DFT results

Formula, Case, Theory, Remark, Result
Si(111) surface with each topmost Si atom bonded to one H atom, "etch step (*Si)GeH2(OH) + H2O(g) → *SiH + GeH2(OH)2(g) (H2O breaking the last Ge-Si back bond), 1.15 nm² cell", HSE06-D3(BJ)//r2SCAN+rVV10, not checked against measurements; the reference surface relaxed to a lower form, adsorption energy ΔE_ads of the unreacted species (more negative = more strongly bound) -0.35 eV; ΣE(isolated products) − ΣE(isolated reactants) 0.34 eV; reaction energy from separated reactants to adsorbed products 0.09 eV; desorption energy of the gas-phase product 0.25 eV
a-SiO₂ with 4.1 OH/nm², "reaction O-H* + SiHCl3 → O-SiHCl2* + HCl (first ligand exchange), 1.45 nm² cell", ωB97M-V//r2SCAN+rVV10 with a CCSD(T) cluster correction, not checked against measurements; one patch of a glass that a learned potential made, "E_ads of the unreacted molecule (negative = bound) -0.66 eV; energy change on going from the separated reactants to the separated products -0.38 eV; reaction energy from separated reactants to adsorbed products, before desorption -0.67 eV; product desorption energy 0.29 eV"